Si(110), with one H on each top Si atom, band of the rock of CH3 bonded to Si (the 3rd highest in wavenumber of 3 such; one mode per cell) at the reacting site after the step Si-H* + SiMe3(NMe2) → Si-SiMe3* + HNMe2, 1.3 nm² cell / r²SCAN+rVV10 (remark: the product may have lower forms) / harmonic normal-mode frequency 679 cm⁻¹ / harmonic vibrational frequency upon H-to-D isotopic substitution 509 cm⁻¹